compound & space group & system & theory & volume [Å3/atom] \\
\hline
tetragonal intermetallic YRh$_2$GaSn & P4/nmm & - & MACE-MPA-0 (machine-learned potential) & 19.9 \\
CaMg & Pnma & - & r²SCAN+D4 & 30.6 \\
D022 vanadium trialuminide & I4/mmm & - & DFT (LDA) & 14.1 \\
tetragonal Ra$_2$SH$_2$ & I4/mmm & - & DFT-PBEsol & 23.9 \\
Y3CuO & P4/mbm & - & DFT (r2SCAN) & 20.4 \\
hexagonal intermetallic CaIr$_5$ & P6/mmm & - & DFT-PBEsol & 17.1 \\
monoclinic zirconium cobalt germanide Zr$_2$CoGe$_2$ & C2/m & under 15 GPa pressure & DFT-PBEsol & 15.2 \\
cubic Mg$_2$GeS$_4$ & Fd$\bar{3}$m & - & hybrid DFT (HSE06) & 19.4 \\